DFT-PBEsol gives Nb3Rh (Pm-3n) (+1.5% biaxial strain in the (001) plane) a lowest optical phonon at the zone centre (negative if imaginary) of 99.82 cm⁻¹. DFT-HSE06 predicts that Zr3PtS3Se5 (No. 156) (remark: doubtful: it includes the strain energy of another functional's geometry) has a formation energy of -1.32 eV per atom. DFT-r2SCAN gives YCo3B2 (No. 191) (at 10 GPa) a density of states within about 0.2 eV of the Fermi level of 0.493 states/eV per atom. BEEF-vdW gives RbCdIrI4Cl2 (C2) a volume of 39.5 Å³ per atom. PET-MAD-S 1.6 (machine-learned potential) predicts that RhLi2Ga (P4/mmm) has a formation energy of -0.43 eV per atom. DFT-PBEsol gives MgBiS2Br (No. 12) a volume of 23.2 Å³ per atom. MS2 gives MgIn2SnAs4 (I-42m) (+1.5% biaxial strain in the (001) plane, other dimensions held) a computed band gap of 0.34 eV. DFT-r2SCAN gives MoRu2Ni (No. 187) (at 6 GPa) a change in volume of -2.053 %.